Simulation summary

We ran EAM (force field) on PtPdNi2 (Pmmm, No. 47) and found that its lowest zone-center optical phonon frequency (negative if imaginary) is 82.27 1/cm.
When a neutral niobium vacancy (V_{Nb}) in Ta7Nb (Im-3m, No. 229) (Ta-rich environment, 32 atoms per supercell) is calculated with MACE-MPA-0 (machine-learned potential), the defect formation energy is 3.0 eV.
When Th4O4Se3S (I4mm, No. 107) is calculated with LDA (remark: doubtful: it includes the strain energy of another functional's geometry), the formation energy referenced to the P4/nmm phases of ThOSe and ThOS is 7.755 meV per atom.
When CoNiGeSi (Pmn21) is calculated with PET-OMat-S (machine-learned potential), the G_Hill is 66.44 GPa and the Young's modulus E in the Hill approximation is 175.2 GPa.
When a copper dopant on a cobalt site (Cu_{Co}) in B20 CoSi (1 in every 16 substituted) is calculated with PBEsol, the energy of substitution is 1.6 eV.
When the (10-11) surface of Au4Ag (R-3m) (5.0 Å film) is calculated with MACE-MPA-0 (machine-learned potential), the surface formation energy is 0.8 J m-2.
We ran r²SCAN on a zinc dopant on an aluminum site (Zn_{Al}) in C15 CaAl2 (1 in every 16 substituted) and found that its energy of substitution is 0.2 eV.
When a neutral O vacancy (site 3 of 3) in Ru3IrO8 (C2/m) (24-atom cell) is calculated with PBE, the DOS near E_F (about ±0.4 eV) is 0.637 states/eV per atom.
When TaNbAl6 (C2/m) is calculated with r²SCAN, the DOS near E_F (about ±0.4 eV) is 0.137 states/eV per atom.
When a neutral Al-on-Ga antisite (site 1 of 3) in Ga3AlO6 (R3) (40-atom cell) is calculated with PBE, the average outward displacement of the defect's nearest neighbors is -0.059 Å and the maximum atomic displacement in the host lattice is 0.075 Å.
We ran PET-OMat-S+D3(BJ) (machine-learned potential) on InBPSb (P3m1, No. 156) and found that its formation energy is 0.1 eV per atom.
We ran PBEsol on the (101) surface plane of tetrataenite (NiFe) (film thickness 12.3 Å) and found that its net magnetization is 1.7 μB/atom.